Simulation summary

We ran DFT-HSE06 on NaCN (Cc, No. 9) (at 0.5 GPa) and found that its calculated direct gap Eg,dir is 6.625 eV. We ran DFT-HSE06 on Hg2Be3Se3Te2 (Cm) (-2% uniaxial strain along [010]) and found that its calculated direct gap Eg,dir is 1.213 eV, its elastic strain energy is 2.344 meV per atom and its uniaxial stress (tension positive) is -1.585 GPa. When anosovite-type Ta3N5 (+3% uniaxial strain along [001]) is calculated with DFT-HSE06, the calculated direct gap Eg,dir is 2.448 eV. When HfZrO4 (Cmmm) (+0.75% shear strain between [100] and [001]) is calculated with SCAN0, the calculated direct gap Eg,dir is 6.422 eV.